Computed values

Task: estimate the r2SCAN + spin-orbit coupling result for FeRu$_{5}$ (Amm2).
Answer: orbital moments (spins along [0 1 0.55], Fe) 0.063 μB and orbital moments (spins along a, Fe) 0.070 μB

Task: estimate the r2SCAN + spin-orbit coupling result for TiNi$_{3}$Pt$_{4}$ (I4/mmm).
Answer: orbital moments (spins along c, Ti) -0.023 μB, orbital moments (spins along c, Pt) 0.045 μB, orbital moments (spins along a, Ti) -0.012 μB and orbital moments (spins along a, Pt) 0.049 μB

Task: estimate the r2SCAN + spin-orbit coupling result for HfFe$_{4}$Zn$_{8}$ (I4/mmm).
Answer: orbital moments (spins along c, Fe) 0.065 μB and orbital moments (spins along a, Fe) 0.058 μB

Task: estimate the r2SCAN + spin-orbit coupling result for YMn₃Ge₂ (yttrium manganese germanide) (P6₃/mmc).
Answer: orbital moments (spins along c, Y) -0.007 μB and orbital moments (spins along a, Y) -0.004 μB

Q: What does r2SCAN + spin-orbit coupling give for Ni6PdAl (P4/mmm)?
A: The orbital moments (spins along c, Pd) is 0.027 μB.

Q: What does r2SCAN + spin-orbit coupling give for Fe$_{6}$RhIr (P4/mmm)?
A: The orbital moments (spins along c, Rh) is 0.059 μB, the orbital moments (spins along c, Ir) is 0.096 μB, the orbital moments (spins along a, Rh) is 0.052 μB and the orbital moments (spins along a, Ir) is 0.090 μB.

Q: What does r2SCAN + spin-orbit coupling give for CrSnO4 (C2/m)?
A: The orbital moments (spins along b, Cr) is -0.037 μB.

Q: What does r2SCAN + spin-orbit coupling give for YNbNi$_{10}$ (Pmmm)?
A: The orbital moments (spins along c, Y) is -0.004 μB and the orbital moments (spins along b, Y) is -0.003 μB.

Q: What does r2SCAN + spin-orbit coupling give for MnAl (Pmma)?
A: The orbital moments (spins along a, Mn) is 0.016 μB and the orbital moments (spins along b, Mn) is 0.014 μB.

Q: What does r2SCAN + spin-orbit coupling give for Ti$_{2}$CrNiIr$_{2}$Al$_{2}$ (P$\bar{4}$m2)?
A: The orbital moments (spins along c, Ti) is -0.014 μB, the orbital moments (spins along c, Cr) is 0.044 μB, the orbital moments (spins along c, Ni) is 0.026 μB, the orbital moments (spins along a, Cr) is 0.046 μB and the orbital moments (spins along a, Ni) is 0.027 μB.

Task: estimate the r2SCAN + spin-orbit coupling result for MnCu5 (C2/m).
Answer: orbital moments (spins along [1 0 0.40], Mn) 0.011 μB and orbital moments (spins along b, Mn) 0.012 μB

Task: estimate the r2SCAN + spin-orbit coupling result for Mn$_{2}$PdPt$_{3}$ (Pmc2$_{1}$).
Answer: orbital moments (spins along c, Pd) 0.004 μB

Task: estimate the r2SCAN + spin-orbit coupling result for FeCoNiIr (Pmmm).
Answer: orbital moments (spins along c, Ni) 0.031 μB and orbital moments (spins along c, Ir) 0.080 μB

Task: estimate the r2SCAN + spin-orbit coupling result for V3Cr2Al (P4/mmm).
Answer: orbital moments (spins along c, Cr) -0.006 μB and orbital moments (spins along a, Cr) -0.005 μB

Q: What does r2SCAN + spin-orbit coupling give for KTiS$_{2}$ (R$\bar{3}$m)?
A: The orbital moments (spins along a, Ti) is -0.019 μB.

Q: What does r2SCAN + spin-orbit coupling give for FeRhPt2 (Cmmm)?
A: The orbital moments (spins along b, Fe) is 0.066 μB, the orbital moments (spins along b, Rh) is 0.043 μB, the orbital moments (spins along b, Pt) is 0.057 μB, the orbital moments (spins along a, Fe) is 0.070 μB, the orbital moments (spins along a, Rh) is 0.035 μB and the orbital moments (spins along a, Pt) is 0.059 μB.